DFT results

With B3LYP-D4/C-PCM with no outer waters, we obtain for aqueous-phase [Au(C2H7NO)(H2O)]+ (linear, singlet, ligand bound by 1 amine N, protonated at alcohol O; ligand, in any protonation state: ethanolamine) a highest vibrational wavenumber in the harmonic approximation of 3799 cm^-1.